We ran DFT-PBEsol on ZrAuGaSn (#2) and found that its calculated band-gap energy is 0.00 eV.
When BaLaNaS$_3$ (#63) is calculated with BLYP, the calculated band-gap energy is 2.13 eV.
When Zn$_2$CdHgS$_3$Se (#6) is calculated with GW (G0W0@HSE06), the calculated band-gap energy is 1.84 eV.
When LaYTa2O8 (P2) is calculated with DFT-HSE06, the calculated band-gap energy is 5.57 eV.